First-principles data

| Compound | Symmetry | Case | Functional | Largest shift of a host atom [Å] |
|---|---|---|---|---|
| Hf2Cu2Ga | P4/mbm | neutral Cu interstitial, 30-atom cell | r2SCAN | 2.749 |
| Ca₄PAsBr₂ | P2/m, No. 10 | neutral helium interstitial (Heᵢ), cell size N_atoms = 32 | r2SCAN | 0.288 |